oxygen vacancy in amorphous In–Ga–Zn–O (In:Ga:Zn = 5:1:6), N = 162 atoms, sample 3, E<sub>F</sub> − E<sub>CBM</sub> = 0, with respect to ½O<sub>2</sub> by DD-PBE0 (remark: a learned potential made the glass; not checked against measurements) → formation energy at the most stable site in charge state +2 2.14 eV, formation energy at the most stable site in charge state 0 2.40 eV
alpha-GeSe, B<sub>Ge</sub> center by hybrid DFT (HSE06) (remark: not checked against measurements) → highest thermodynamically stable charge state 1 e, lower end of the stable charge-state range -1 e
transition state for SiCl<sub>3</sub>(CH<sub>2</sub>CH<sub>2</sub>CH<sub>3</sub>) + SiH(NH<sub>2</sub>)<sub>3</sub> → SiHCl<sub>2</sub>(CH<sub>2</sub>CH<sub>2</sub>CH<sub>3</sub>) + SiCl(NH<sub>2</sub>)<sub>3</sub> in the gas phase, singlet path; second reactant: a molecular model of a hydride on nitride; surface modeled: silicon nitride by ωB97X-D3(BJ) → d(Si–Cl) of the forming bond 2.59 Å, Mayer bond order between the bond-forming Si and Cl atoms 0.36
clean MgO(100) slab, ligand transfer O* + SOCl2 → O-SOCl* + Cl*, which hands Cl to a top Mg atom (originally bonded to 5 O), lateral cell area of 1.41 nm² by r2SCAN+rVV10 (remark: not checked against measurements) → binding energy of the reactant on the surface before reaction (negative if bound) -1.88 eV, reaction energy ΔE = E(product) − E(separated reactants), most favorable site found -1.49 eV
ionization equilibrium [Zr(OH)<sub>3</sub>(H<sub>2</sub>O)<sub>3</sub>]⁺ ⇌ H⁺ + [Zr(OH)<sub>4</sub>(H<sub>2</sub>O)<sub>2</sub>] in aqueous media by r2SCAN-D4/SMD//B3LYP-D4 with no outer waters and a literature proton hydration energy (remark: the same calculation in ωB97M-V/SMD missed its lab check; the method's mean absolute error on like measurements is 4.0 log units) → pKa value at 25 °C 4.5
amorphous InGaZnO_x (In/Ga/Zn molar ratio 1/2/1), O atom (bonded to 3 In and 1 Ga at 1.98 to 2.23 Å), pristine structure from quench run 4 by r2SCAN with semicore states (remark: such values missed their lab check; a learned potential made the glass) → ¹⁷O quadrupole coupling constant (C_Q) 1.69 MHz
reaction Ru(tmm)(CO)3* → Ru(CO)3* + tmm* on Ru(0001) precovered with 3.1 tmm per nm², 1.59 nm² cell, tmm: trimethylenemethane by rev-vdW-DF2 (remark: this method missed its lab check on clean surfaces' barriers; only an estimate, as no saddle converged) → energy barrier for the surface reaction from the adsorbed initial state 2.21 eV, transition-state energy relative to the gas-phase reactant 1.74 eV
orthorhombic PbZrO<sub>3</sub>, Ba<sub>Pb</sub> center, at the 4h position with 8 O nearest neighbours, average bond length 2.73 Å by DFT (r2SCAN) (remark: this charge state isn't settled) → shortest Ba–O bond length, q = +1 2.65 Å, off-centre displacement of the Ba atom at charge +1 0.27 Å
a-SiO<sub>2</sub> with a surface OH coverage of 4.1 per nm², reaction O-H* + HfCp(NMe2)3 → O-Hf(C5H5)(NMe2)2* + HNMe2 (HfCp(NMe2)3 = (cyclopentadienyl)tris(dimethylamido)hafnium) at a full inhibitor layer of methanesulfonic acid (bound by MeSO3H + OH* → CH3SO3* + H2O; 3.4 per nm²), less one molecule per cell,, lateral cell area: 1.45 nm² by HSE06-D3(BJ)//r2SCAN+rVV10 (remark: not checked against measurements; an unconfirmed saddle; one patch of a glass that a learned potential made; the slab has a lower form) → TS energy relative to separated reactants -0.28 eV, energy barrier with respect to the adsorbed state 0.59 eV, change in transition-state energy due to the inhibitor (inhibited − uninhibited, most favorable site on each) 1.39 eV
aq. reaction producing GeH<sub>3</sub>(OH) + Ge(OH)<sub>3</sub>(OGeH<sub>3</sub>) from H<sub>2</sub>O + Ge(OH)<sub>2</sub>(OGeH<sub>3</sub>)<sub>2</sub>, undissociated solutes at 1 mol L⁻¹ in pure water, no explicit solvent molecules by ωB97M-V/C-PCM//B3LYP-D4 (remark: checked against only a few measurements) → ΔG of reaction (25 °C) -4.0 kJ/mol
wurtzite AlN in #186, Al<sub>N</sub> center, charge +1, spin 3/2, about C3v symmetry, nucleus: Al with 4 N at 1.88 to 2.12 Å and 4 Al at 2.39 to 2.61 Å, 2.39 Å from the atom with the most spin by hybrid DFT (HSE06) (remark: the isotropic part lacks core polarization) → isotropic hyperfine parameter a for ²⁷Al 6.72 MHz, b(²⁷Al) = (A<sub>∥</sub> − A<sub>iso</sub>)/2 5.97 MHz
low-density non-crystalline InGaZnO<sub>4</sub> (mass density 4.75 g/cm³), O atom (bonded to 2 Ga and 1 Zn; 2.95 Å from the defect) at an O vacancy holding one H (charge +1; as H on metal; the missing O was bonded to 2 Ga and 1 Zn; nearest metals Zn at 2.0 Å, Ga at 2.5 Å, Ga at 3.3 Å, In at 3.6 Å and In at 3.7 Å) by DFT (r2SCAN) (remark: such values missed their lab check; a learned potential made the glass; includes a lasting rearrangement of the glass) → ¹⁷O quadrupole coupling constant (C_Q) 4.62 MHz, quadrupolar asymmetry 0.88
zinc-blende GaAs in F-43m, interstitial H by DFT (r2SCAN) → shortest H–As bond length, q = +1 1.54 Å, shortest H–Ga bond length, q = -1 1.66 Å
interstitial H near the interfaces of Hf<sub>0.5</sub>Zr<sub>0.5</sub>O<sub>2</sub> over SiO<sub>2</sub> on Si(001), 1.4 Å into the amorphous Hf0.5Zr0.5O2 from interface 3, the second interface of SiO2 with Hf0.5Zr0.5O2, bonded to 1 O at charge +1, bonded to 1 Hf + 1 Zr at charge -1 by hybrid DFT (HSE06) (remark: one site in one model; not converged with the cell's size; this method missed its lab check) → +1/-1 trap level above the silicon valence band edge 0.46 eV, (+1/-1) charge transition level below the CBM of Si 0.67 eV, (+1/-1) charge transition level above the a-Hf<sub>0.5</sub>Zr<sub>0.5</sub>O<sub>2</sub> VBM 3.72 eV, depth of the (+1/-1) defect level below the conduction band edge of amorphous Hf<sub>0.5</sub>Zr<sub>0.5</sub>O<sub>2</sub> 1.58 eV, (+1/-1) charge transition level above the a-SiO<sub>2</sub> VBM 4.32 eV, depth of the (+1/-1) defect level below the conduction band edge of amorphous SiO<sub>2</sub> 3.16 eV
free pair of neutral potassium atoms, lowest electronic state found, relative to the separated-atom limit by scalar-relativistic ωB97M-V (remark: not checked against measurements) → interaction energy at a separation of 0.2 Å 7128.0 eV, interaction energy at a separation of 0.25 Å 4586.1 eV, interaction energy at a separation of 0.3 Å 3088.6 eV, interaction energy at a separation of 0.35 Å 2121.4 eV, interaction energy at a separation of 0.4 Å 1511.1 eV, interaction energy at a separation of 0.45 Å 1114.0 eV
periodic (100) heterostructure of rutile-structured TiO<sub>2</sub> and GeO<sub>2</sub>, bilayer period of 3 + 3 cation planes, zero-stress P2/m phase, directions indexed as in ideal rutile by PBEsol on r2SCAN+rVV10 geometries (remark: not checked against measurements) → mean Z*<sub>aa</sub>(Ti) 4.77 e, mean Born effective charge Z*<sub>bb</sub> of Ti 5.62 e, mean Ti Born charge Z* parallel to the c axis 7.65 e, mean Z*<sub>aa</sub>(Ge) 5.16 e, mean Born effective charge Z*<sub>bb</sub> of Ge 4.46 e, mean Ge Born charge Z* parallel to the c axis 4.46 e
gas-phase reaction Si(OH)(OtBu)3 → Si(OtBu)3 + OH by a collision-limit estimate on PBE0-D3(BJ) (remark: not checked against measurements) → log10 of the upper-bound first-order rate constant (s⁻¹) in the high-pressure limit at 200 °C -42.2, log10 of the upper-bound first-order rate constant (s⁻¹) in the high-pressure limit at 300 °C -31.6, log10 of the upper-bound first-order rate constant (s⁻¹) in the high-pressure limit at 400 °C -24.2
gaseous ZrBr3, name: zirconium tribromide by CCSD(T)//ωB97X-D3(BJ) (remark: not checked against measurements; a ground state's spin is unsure) → EA (adiabatic) 1.48 eV, vertical detachment energy of the anion 1.73 eV
rutile TiO<sub>2</sub> supercell (12 formula units) containing 1 oxygen vacancy and 2 Al substituting for Ti, most stable configuration found, fully relaxed, Pm symmetry, ideal rutile axes, a ≤ b by DFT-LDA (remark: not checked against measurements; the cell is polar, so this may be a frozen ferroelectric's response; undoped rutile TiO2 comes out much too soft; includes local shifts around the defects) → polarization P from ionic displacements and formal charges 5.0 μC/cm2
Al<sub>2</sub>O<sub>3</sub> in #167, corundum prototype, stretched to equal strain along both in-plane axes of (0001), perpendicular strain optimized by DFT (r2SCAN) → relative volume change at 12% biaxial strain 19.4 %, relative volume change at 14% biaxial strain 23.0 %
reaction Rh(CO)(NH<sub>3</sub>)⁺(g) → Rh(NH<sub>3</sub>)(g) + CO⁺(g) by ωB97M-V//ωB97X-D3(BJ) (remark: not checked against measurements; a ground state's spin is unsure) → dissociation energy D_0 9.80 eV
wurtzite BeO in P63mc, interstitial B by hybrid DFT (HSE06) (remark: a lower state may be missing; this method missed its lab check) → lower end of the stable charge-state range -3 e
c-Si, C<sub>i</sub> center, charge -1, spin 1/2, about Cs symmetry, nucleus: Si with 1 C at 1.81 Å and 3 Si at 2.32 to 2.44 Å, 2.71 Å from the atom with the most spin by DD-PBE0 on HSE06 geometries → Voronoi atomic spin population ρ 0.019 electrons
Pt in #225, slip by 1/2[110] on (001) by LDA on r2SCAN geometries (remark: not checked against measurements) → unstable stacking fault energy γ<sub>usf</sub> with relaxation only normal to the slip plane 639 mJ/m²